DFT results

Compound; Space group; Theory; Remark; Result
Zr2CoSb2; F-43m; r²SCAN; -; "mean surface energy of the equilibrium shape 1.36 J/m²; flatness of the equilibrium shape 1; elongation of the equilibrium shape 1; sphericity of the equilibrium shape 0.97; formation energy of a 5 nm particle -0.441 eV per atom"
Cu3Ru4O12; Im-3; r²SCAN+U; -; energy of formation -1.1 eV/atom
Mg3Pd4Si(1 1 1); P4/mmm; r²SCAN; -; surface energy 1.2 J/m2
Ti3Rh2AgAu; Cmmm; r²SCAN; the magnetic order is undecided; net moment 0.2 μB/atom